DFT results

Crystal	Space group	Case	measured	Theory	Remark	Result
In2PSb	#122	(110) slab, 8.8 Å thick layer	-	HSE06	-	calculated smallest valence-to-conduction band gap at the same k-point 1.605 eV
LiNbO3-type MgTiO3	R3c	-	MgTiO3 (R-3): band gap = 3.7 eV (298 K)	HSE06	-	calculated smallest valence-to-conduction band gap at the same k-point 5.385 eV; hole conductivity effective mass (directional harmonic mean) 1.913 m_0
WSb2S	#12	(110) slab, 12.5 Å thick layer	-	HSE06	doubtful: the gap is so narrow that the bands may be crossed or inverted	calculated smallest valence-to-conduction band gap at the same k-point 0.353 eV
SnAg2Se3	#43	(010) slab, 12.8 Å thick layer	-	r²SCAN	-	calculated smallest valence-to-conduction band gap at the same k-point 0.594 eV